DFT results

[HSE06] ordered GeSe0.25S0.75 (P-1, no. 2), Na in an interstitial position, chemically ordered alloy: distance from the Na atom to its nearest neighbour, S (charge +1) = 2.50 Å